First-principles data

RPBE//rev-vdW-DF2 gives the reaction PhEt* + O* → cyclo[C(CHCH3)CHCHCHCHCH]* + OH* on Ru(10-11) (PhEt: ethylbenzene) an energy barrier measured from the isolated adsorbed reactants of 1.43 eV.
RPBE//rev-vdW-DF2 gives the reaction CH2C(C)CH* + O* → CHC(C)CH* + OH* on the Mo(111) surface an energy barrier measured from the isolated adsorbed reactants of 1.33 eV.